Within DFT-r2SCAN, ZrRuGe2 in Pbam is found to have a states at the Fermi level of 0.40 per eV per atom.
GdAg3Br6 in C2 was studied in r²SCAN+rVV10, where its mean Bader charge (Ag) equals 0.52 e, its mean Bader charge (Gd) equals 2.01 e and its mean Bader charge (Br) equals -0.60 e.
Within DFT-r2SCAN, Mg6Pd2Au in P4_2/mnm is found to have a width of hyperbolic range of 0.00 eV and a mean interband ε2 from 800 to 2500 nm of 56.
Within DFT-r2SCAN, NaAsO3NH3 in P6_3 is found to have a formation energy of -1.10 eV per atom.